Simulation summary

Zr2ZnAl3 [R-3m] was studied in r2SCAN, where its electron occupation of the 4d subshell per zirconium atom equals 3.2, its occupied Zr 4d band centre relative to E_F equals -1.58 eV, its electron occupation of the 3d subshell per zinc atom equals 9.9, its occupied Zn 3d band centre relative to E_F equals -7.61 eV, its electron occupation of the 3p subshell per aluminum atom equals 2.5 and its occupied Al 3p band centre relative to E_F equals -3.39 eV. inverse spinel nickel gallium oxide [Imma, No. 74] was studied in r²SCAN+U, where its electron occupation of the 2p subshell per oxygen atom equals 5.0 and its DOS-weighted average of E − E_VBM over occupied O 2p states equals -3.57 eV. CsO6Se2Y [Pa-3, No. 205] was studied in r2SCAN, where its electron occupation of the 5p subshell per cesium atom equals 6.0, its DOS-weighted average of E − E_VBM over occupied Cs 5p states equals -6.88 eV, its electron occupation of the 4d subshell per yttrium atom equals 1.2, its DOS-weighted average of E − E_VBM over occupied Y 4d states equals -3.47 eV, its electron occupation of the 4p subshell per selenium atom equals 2.1 and its DOS-weighted average of E − E_VBM over occupied Se 4p states equals -4.95 eV. Within r²SCAN+rVV10, S4SnTa [C2/m, No. 12] is found to have an electron occupation of the 5s subshell per tin atom of 1.4, an occupied Sn 5s band centre relative to E_F of -7.56 eV, an electron occupation of the 5p subshell per tin atom of 1.9, an electron occupation of the 5d subshell per tantalum atom of 3.5, an electron occupation of the 3p subshell per sulfur atom of 4.5 and an occupied S 3p band centre relative to E_F of -3.48 eV. AuCuSe4Sn2 [Fmm2, No. 42] was studied in r²SCAN+rVV10, where its electron occupation of the 5p subshell per tin atom equals 1.9, its electron occupation of the 4p subshell per selenium atom equals 4.5 and its occupied Se 4p band centre relative to E_F equals -3.32 eV. Ce3InPt3Sn2 [Amm2, No. 38] was studied in r2SCAN, where its electron occupation of the 5d subshell per cerium atom equals 2.2, its occupied Ce 5d band centre relative to E_F equals -2.71 eV, its electron occupation of the 4f subshell per cerium atom equals 1.2, its occupied Ce 4f band centre relative to E_F equals -0.25 eV, its electron occupation of the 5d subshell per platinum atom equals 8.9 and its occupied Pt 5d band centre relative to E_F equals -3.57 eV. C16H13BrN4O4S [P-1, No. 2] was studied in r²SCAN+rVV10, where its electron occupation of the 2p subshell per carbon atom equals 2.8, its DOS-weighted average of E − E_VBM over occupied C 2p states equals -5.31 eV, its electron occupation of the 1s subshell per hydrogen atom equals 0.7, its DOS-weighted average of E − E_VBM over occupied H 1s states equals -5.98 eV, its electron occupation of the 2p subshell per oxygen atom equals 4.6 and its DOS-weighted average of E − E_VBM over occupied O 2p states equals -3.97 eV. BaGeO6W [P-31c, No. 163] was studied in r2SCAN, where its electron occupation of the 5p subshell per barium atom equals 5.9, its DOS-weighted average of E − E_VBM over occupied Ba 5p states equals -9.87 eV, its electron occupation of the 4s subshell per germanium atom equals 0.6, its DOS-weighted average of E − E_VBM over occupied Ge 4s states equals -6.80 eV, its electron occupation of the 4p subshell per germanium atom equals 0.9 and its DOS-weighted average of E − E_VBM over occupied Ge 4p states equals -4.23 eV. Co3F6O6Sb4 [R3, No. 146] was studied in r²SCAN+U, where its electron occupation of the 2p subshell per oxygen atom equals 5.1, its DOS-weighted average of E − E_VBM over occupied O 2p states equals -3.57 eV, its electron occupation of the 2p subshell per fluorine atom equals 5.7 and its DOS-weighted average of E − E_VBM over occupied F 2p states equals -3.60 eV. CoCuMnO4 [P4_122, No. 91] was studied in r²SCAN+U, where its electron occupation of the 2p subshell per oxygen atom equals 5.0 and its DOS-weighted average of E − E_VBM over occupied O 2p states equals -4.91 eV. Within r2SCAN, 9R-barium ruthenium trioxide [R-3m, No. 166] is found to have an electron occupation of the 5p subshell per barium atom of 5.9, a DOS-weighted average of E − E_VBM over occupied Ba 5p states of -12.33 eV, an electron occupation of the 4d subshell per ruthenium atom of 5.9, a DOS-weighted average of E − E_VBM over occupied Ru 4d states of -3.82 eV, an electron occupation of the 2p subshell per oxygen atom of 4.9 and a DOS-weighted average of E − E_VBM over occupied O 2p states of -4.05 eV. N3NbP [Amm2, No. 38] was studied in r2SCAN, where its electron occupation of the 4d subshell per niobium atom equals 3.2, its occupied Nb 4d band centre relative to E_F equals -4.21 eV, its electron occupation of the 3p subshell per phosphorus atom equals 1.2, its occupied P 3p band centre relative to E_F equals -7.72 eV, its electron occupation of the 2p subshell per nitrogen atom equals 4.2 and its occupied N 2p band centre relative to E_F equals -5.11 eV. Within r2SCAN, LaMnCuC [P4/nmm] is found to have an electron occupation of the 5d subshell per lanthanum atom of 2.2, an occupied La 5d band centre relative to E_F of -2.80 eV, an electron occupation of the 4f subshell per lanthanum atom of 0.2, an occupied La 4f band centre relative to E_F of -1.97 eV, an electron occupation of the 3d subshell per manganese atom of 5.6 and an occupied Mn 3d band centre relative to E_F of -3.05 eV. Ca3In2Sn3 [Cmcm, No. 63] was studied in r2SCAN, where its electron occupation of the 5s subshell per indium atom equals 1.3, its occupied In 5s band centre relative to E_F equals -6.00 eV, its electron occupation of the 5p subshell per indium atom equals 2.3, its occupied In 5p band centre relative to E_F equals -3.27 eV, its electron occupation of the 5s subshell per tin atom equals 1.5 and its occupied Sn 5s band centre relative to E_F equals -7.33 eV. Within r²SCAN+rVV10, Bi4Sb3Te [Pm, No. 6] is found to have an electron occupation of the 5p subshell per antimony atom of 3.4, an occupied Sb 5p band centre relative to E_F of -2.93 eV, an electron occupation of the 5s subshell per tellurium atom of 1.9, an occupied Te 5s band centre relative to E_F of -11.67 eV, an electron occupation of the 5p subshell per tellurium atom of 4.2 and an occupied Te 5p band centre relative to E_F of -3.30 eV. Cd3Se4Zn [P-43m, No. 215] was studied in r²SCAN+rVV10, where its electron occupation of the 4d subshell per cadmium atom equals 10, its DOS-weighted average of E − E_VBM over occupied Cd 4d states equals -7.87 eV, its electron occupation of the 3d subshell per zinc atom equals 10, its DOS-weighted average of E − E_VBM over occupied Zn 3d states equals -6.26 eV, its electron occupation of the 4p subshell per selenium atom equals 5.2 and its DOS-weighted average of E − E_VBM over occupied Se 4p states equals -2.11 eV. O14P3Sr5 [P6_3/m, No. 176] was studied in r2SCAN, where its electron occupation of the 3p subshell per phosphorus atom equals 1.0, its occupied P 3p band centre relative to E_F equals -5.91 eV, its electron occupation of the 2p subshell per oxygen atom equals 5.0 and its occupied O 2p band centre relative to E_F equals -3.72 eV. Within r2SCAN, Lu5OSi3 [I4/mcm, No. 140] is found to have an electron occupation of the 5d subshell per lutetium atom of 2.0, an occupied Lu 5d band centre relative to E_F of -3.11 eV, an electron occupation of the 4f subshell per lutetium atom of 14, an occupied Lu 4f band centre relative to E_F of -5.13 eV, an electron occupation of the 3p subshell per silicon atom of 3.1 and an occupied Si 3p band centre relative to E_F of -2.60 eV. BrCe3S8Si2 [C2/c, No. 15] was studied in r2SCAN, where its electron occupation of the 5d subshell per cerium atom equals 1.6, its electron occupation of the 4f subshell per cerium atom equals 1.2, its DOS-weighted average of E − E_VBM over occupied Ce 4f states equals -0.20 eV, its electron occupation of the 3p subshell per silicon atom equals 2.1, its electron occupation of the 3p subshell per sulfur atom equals 4.6 and its DOS-weighted average of E − E_VBM over occupied S 3p states equals -3.11 eV. CaPt4Si2 [P4_2/mnm, No. 136] was studied in r2SCAN, where its electron occupation of the 5d subshell per platinum atom equals 9.1, its occupied Pt 5d band centre relative to E_F equals -4.00 eV, its electron occupation of the 3p subshell per silicon atom equals 2.9 and its occupied Si 3p band centre relative to E_F equals -4.82 eV. YScPdGa [Amm2] was studied in r2SCAN, where its electron occupation of the 4s subshell per gallium atom equals 1.2, its occupied Ga 4s band centre relative to E_F equals -6.37 eV, its electron occupation of the 4p subshell per gallium atom equals 2.6 and its occupied Ga 4p band centre relative to E_F equals -1.99 eV. BaYZn2Ge2 [P63/mmc] was studied in r2SCAN, where its electron occupation of the 4s subshell per germanium atom equals 1.6, its occupied Ge 4s band centre relative to E_F equals -8.81 eV, its electron occupation of the 4p subshell per germanium atom equals 3.9 and its occupied Ge 4p band centre relative to E_F equals -2.52 eV. Ga3Ru4Ti2 [P-3m1, No. 164] was studied in r2SCAN, where its electron occupation of the 4p subshell per gallium atom equals 2.2 and its occupied Ga 4p band centre relative to E_F equals -3.85 eV. GaMg6Pt2 [Immm, No. 71] was studied in r2SCAN, where its electron occupation of the 5d subshell per platinum atom equals 9.5, its occupied Pt 5d band centre relative to E_F equals -3.57 eV, its electron occupation of the 4s subshell per gallium atom equals 1.6, its occupied Ga 4s band centre relative to E_F equals -6.51 eV, its electron occupation of the 4p subshell per gallium atom equals 3.4 and its occupied Ga 4p band centre relative to E_F equals -2.76 eV.